Computed values

compound & symmetry & theory & remark & energy of mixing from Sr3As2 and Ba3As2 in the P-3m1 structure [meV/atom] \\
\hline
BaSr$_2$As$_2$ (barium strontium arsenide) & P$\bar{3}$m1, #164 & r2SCAN & doubtful: the cell and its end members may not have kept one structure & -31.07 \\